Crystal	Symmetry	Case	Functional	Charge-state +1 formation energy (E$_F$ at the VB maximum) [eV]
calcium fluoride	#62	$\mathrm{Cl_{F}}$ defect, Wyckoff position 4c at (0.48, 0.25, 0.84), growth conditions giving the defect its lowest formation energy	r2SCAN with HSE06 band edges	-0.58